Calculated properties

crystal & space group & system & method & remark & result \\
\hline
β-Si3N4(0001) with 6.0 NH2 and 6.0 NH per nm² & - & band of the rock of CH2 bonded to C and Si (mixed with the rock of CH3 bonded to C; the higher in wavenumber of 2 such; one mode per cell) at the reacting site after the step N-H* + Si(nPr)Cl3 → N-Si(nPr)Cl2* + HCl, 1.5 nm² cell & DFT (PBEsol) & not checked against measurements; the product may have lower forms & absolute IR intensity A per cell (E-field perpendicular to the surface) 1.2 km/mol \\
clean (0001) surface of ruthenium & - & reaction [C6H6N]* + Ru(cymene)(chd) → [C6H6N]Ru(cymene)* + chd (Ru(cymene)(chd) = (1,3-cyclohexadiene)(p-cymene)ruthenium) at a full inhibitor layer of aniline (bound by aniline → C6H6N* + ½ H2; 1.9 per nm²), 1.57 nm² cell & r2SCAN+rVV10 & not checked against measurements; a spectator ligand has slipped on or left its metal & reaction energy from the separated reactants to the separated products 0.02 eV \\
the reaction cyclo[CCCHCHCH]* → CCHCHCHC* on Al/Sc-terminated Al3Sc(111) & - & - & harmonic transition-state theory on r2SCAN+rVV10//rev-vdW-DF2 & the same calculation in rev-vdW-DF2 missed its lab check on barriers & decadic logarithm of the forward rate coefficient in s⁻¹ at 200 °C 1.5; decadic logarithm of the forward rate coefficient in s⁻¹ at 300 °C 3.6; decadic logarithm of the forward rate coefficient in s⁻¹ at 400 °C 5.2; log10 k$_r$ (s⁻¹) for the reverse reaction at 300 °C 9.7 \\
underdense amorphous InGaZnO$_4$ of density 5.53 g/cm³ & - & O atom (bonded to 1 In and 2 Zn; 2.49 Å from the defect) at interstitial H (charge -1; as H on metal; nearest metals Zn at 1.6 Å, In at 2.0 Å, Zn at 3.2 Å, Zn at 3.3 Å and In at 3.7 Å) & LAK on r2SCAN geometries & such values missed their lab check; a learned potential made the glass; usually not the lowest form at this charge & ¹⁷O quadrupole coupling constant (C_Q) 5.14 MHz \\
single W atom adsorbed at a close-packed step of Cu(100) & - & - & transition-state theory on r2SCAN+rVV10 & this method missed its lab check on barriers; the adatom is metastable, as it's lower once it enters or rearranges the surface; functionals disagree on its spin & Γ$_{edge}$ per path for hops along the step foot at 25 °C 210000 s⁻¹; Γ$_{edge}$ per path for hops along the step foot at 100 °C 5.5e+06 s⁻¹; Γ$_{edge}$ per path for hops along the step foot at 250 °C 2.2e+08 s⁻¹; Γ$_{edge}$ per path for hops along the step foot at 400 °C 1.7e+09 s⁻¹ \\
(001)-cut slab of alpha-PbO$_2$-type GeO$_2$ (Pbcn) with 3 cationic layers and vacuum on both sides & - & indexed on a 4.3 × 5.3 × 4.8 Å cell, bare & r2SCAN+rVV10 & not checked against measurements; it may have no barrier to the lower form; only metastable; the k-mesh can miss a band edge & VBM depth below the mean vacuum level of the two faces 7.85 eV; average electron affinity (EA) of the top and bottom surfaces 5.22 eV; computed band gap (counting any surface states) 2.63 eV \\
pair of neutral Y and Rh atoms in vacuum & - & lowest electronic state found, head-on collision, by centre-of-mass energy & scalar-relativistic r2SCAN & not checked against measurements & turning-point distance for a collision energy of 1000 eV 0.670 Å; turning-point distance for a collision energy of 3000 eV 0.475 Å \\
aqueous oxidation of the Si-Si bond of SiH(OH)-SiH2 in the ring SiH(OH)(SiH2)4 (a cluster model of amorphous silicon) by H2O2 & - & 3 further explicit waters, etchant at 1 mol/L, multistep oxidation & PBE0-D3(BJ)/SMD//B3LYP-D4 & this method missed its lab check & Gibbs free energy of the reactant complex relative to the separated reactants at 25 °C 18.6 kJ mol⁻¹; Gibbs activation energy ΔG‡ of TS1 measured from the separate reactants (3 H transfers with formation of the Si-O bond, 25 °C) 69.7 kJ mol⁻¹; ΔG(INT) vs. separated reactants (adduct, 25 °C) 65.1 kJ mol⁻¹; G(TS2) − G(separated reactants) for Si–O bond making, Si–Si and O–O bond breaking and H transfer at 25 °C 72.4 kJ mol⁻¹; product-complex free energy at 25 °C, referenced to the free reactants -489.7 kJ mol⁻¹ \\
interstitial Ru in amorphous HfAl$_2$O$_5$ & - & mean over cells' lowest sites & HSE06 on r2SCAN geometries & not checked against measurements; a learned potential made the glass & trap level E$_t$ − E$_v$ (+4/+3) 1.30 eV; trap level E$_t$ − E$_v$ (+3/+2) 2.05 eV; trap level E$_t$ − E$_v$ (+2/0) 3.75 eV; trap level E$_t$ − E$_v$ (0/-1) 4.32 eV \\
a-TiO$_2$ with a surface OH coverage of 4.1 per nm² & - & reaction Ti(NMe2)4 → Ti(NMe2)3* + NMe2* (Ti(NMe2)4 = tetrakis(dimethylamido)titanium), 1.46 nm² cell & rev-vdW-DF2//r2SCAN+rVV10 & not checked against measurements; one patch of a glass that a learned potential made & reaction energy from the separated reactants to the adsorbed products, with the surface annealed -1.67 eV \\
Sr-site-substituted SrTiO$_3$ in the perovskite structure (4 Ba per 8 f.u.) & - & one quasi-random cell, (001) film at 0% biaxial strain, space group Cc, pseudocubic axes a ≤ b & DFT-LDA & not checked against measurements; for one orientation of the dopants; the cell is polar, so this may be a frozen ferroelectric's response; omits the quantum motion that keeps real SrTiO3 non-polar; includes local shifts around the defects & P$_{ion}$ (formal charges) 12.4 μC/cm² \\
gas-phase reaction GeCl3(hfac) → GeCl3 + hfac & - & hfac: hexafluoroacetylacetonato & PBE0-D3(BJ) & - & shortest Ge-O bond to the ligand that leaves, measured in the reactant before dissociation 1.794 Å; max. Ge-O bond length, leaving ligand in reactant 2.699 Å; cumulative Wiberg-Mayer bond order of the leaving ligand to the remaining fragment 0.72; relaxed bond stiffness (inverse compliance) of the bond being cleaved 211 N/m; q$_{Bader}$(LG), reactant (LG = leaving group) -0.68 e; D$_e$ (frozen fragment geometries) 334 kJ mol⁻¹ \\
biaxially strained H-covered Si(001)-(2×1), ε = +3.0% & - & reaction PH3(g) + H* → PH2* + H2(g) (exchange with a surface group; the two bonds swap partners) at a surface Si atom, 2.51 nm² cell & ωB97M-V//r2SCAN+rVV10 & not checked against measurements & energy barrier measured from the adsorbed state 2.63 eV; relative energy of the transition state (zero = separated reactants) 2.30 eV; barrier for the back reaction of the adsorbed products 2.54 eV; overall activation energy, largest rise from any state to a later one, with desorption included 2.63 eV \\
benzene adsorbed on bare θ-TaN(0001), ending in Ta & - & coverage 1.12 per nm², intact & vdW-DF2 & the same calculation in r2SCAN+rVV10 missed its lab check; the surface is metastable, as it has a lower form & adsorption energy E$_{ads}$ (negative = exothermic) -0.43 eV \\
gas-phase dissociation Mg(iPr-amd)2⁺ → Mg(iPr-amd) + iPr-amd⁺ (rearranged) & - & iPr-amd: N,N'-diisopropylacetamidinato & ωB97M-V//ωB97X-D3(BJ) & not checked against measurements & reaction energy for dissociation at 0 K 3.39 eV \\
clean GaN(10-10) (ε$_∥$ = +3.0%) & - & reaction NH3(g) → NH2* + H* (dissociative adsorption; NH2 goes to the Ga atom and H to the N atom) at two bonded surface atoms (bare Ga and bare N), 1.40 nm² cell & HSE06-D3(BJ)//r2SCAN+rVV10 & not checked against measurements & E$_{ads}$ of the unreacted molecule (negative = bound) -1.54 eV; overall reaction energy, from the separated reactants to the product -1.97 eV \\
Al/Co-terminated CoAl(110) with one outermost Al atom replaced by O & - & O relaxes off the site & BEEF-vdW on rescaled rev-vdW-DF2 geometries & the same calculation in rev-vdW-DF2 missed its lab check on pure metals; metastable, as the impurity lies lower away from the site & reaction energy for substituting O for Al, consuming H$_2$O(g) and releasing H$_2$(g) and Al(s) 2.46 eV; seg. energy (ref. like site at depth 4.1 Å, negative favors this site) -2.13 eV \\
the gas-phase dissociation PN → P + N & - & parent molecule: phosphorus mononitride & ωB97M-V//ωB97X-D3(BJ) & not checked against measurements & D_0 6.28 eV \\
bare Al(111) & - & C atom (bonded to 3 H and C; one of 2 alike) of intact adsorbed acetylacetone (enol), coverage 0.91 per nm² & r2SCAN ΔSCF on r2SCAN+rVV10 geometries & its lab check passed, but had no case like this; the hole is probably overscreened in this small cell & E$_B$(C 1s) (E$_F$ = 0, calibrated to one experimental line) 285.27 eV \\
α-cristobalite SiO2(101) with 4.9 single silanols per nm² & - & C atom (in CH3AlCl; bonded to 3 H and Al) of the adsorbed product of the step O-H* + AlMe2Cl → O-AlMeCl* + CH4, coverage 0.61 per nm² & HSE06 ΔSCF on r2SCAN+rVV10 geometries & not checked against measurements; the product may have lower forms & shift in C 1s binding energy from that of C bonded to 3 H and Al in gas-phase dimethylaluminum chloride (DMAC) -0.63 eV \\
cubic Y2O3 & Ia-3 & Mo on Y's site, on the 8a site with 6 O neighbours at a mean 2.28 Å & r2SCAN with HSE06 band edges & - & zero-phonon line for electron capture in charge state +2 2.88 eV; relaxation energy E$_{rel}$ (electron capture, initial charge +2) 0.95 eV; mean phonon energy ħω for electron capture at q = +2 74 meV; lower-bound Huang-Rhys factor for capture of an electron by the defect with charge +2 12.8; classical NMP barrier (e⁻ capture, initial charge state +2) 0.98 eV; spectral width of the emission at room temperature (e⁻ capture, initial q = +2) 0.66 eV \\
gas-phase reaction TaCl4(dmae) → TaCl4 + dmae & - & dmae: 2-dimethylaminoethoxo & r2SCAN-D4//PBE0-D3(BJ) & not checked against measurements & enthalpy of bond dissociation at 298 K 433.9 kJ mol⁻¹ \\
aqueous ligand substitution [MoO$_2$(OH)$_2$(H$_2$O)] + C$_9$H$_7$NO → [MoO$_2$(C$_9$H$_6$NO)(OH)(H$_2$O)] + H$_2$O & - & ligand, in any protonation state: 8-hydroxyquinolinate & r2SCAN-D4/SMD//B3LYP-D4 with 12 explicit outer waters & not checked against measurements, and ωB97M-V/SMD's mean absolute error on binding constants is 1.8 log units & log10(K$_{eq}$) at T = 25 °C 7.0 \\
the Ru adatom on Al-terminated Os2Al3-type Ru2Al3(101) & - & ideal cut, lowest-energy termination & RPBE & the same calculation in r2SCAN missed its lab check on pure metals' adatoms; its lowest form is Ru on Al's site plus Al adatom; may include the magnetism of the slab's underside; uses lower magnetic states in which it wasn't relaxed; this ideal face wouldn't be stable in equilibrium & energy barrier to migration parallel to [010] 0.96 eV; Arrhenius activation energy for diffusion (formation + migration) in direction [010], stoichiometric material at 300 °C 2.17 eV; E‡ for migration parallel to [010], relative to the unreconstructed defect configuration 0.85 eV; migration energy perpendicular to [010] 1.77 eV; sum of formation and migration energies for diffusion across [010], stoichiometric composition at 300 °C 2.98 eV; transition state energy E$_{TS}$ across [010] with the unreconstructed defect as the energy zero 1.66 eV \\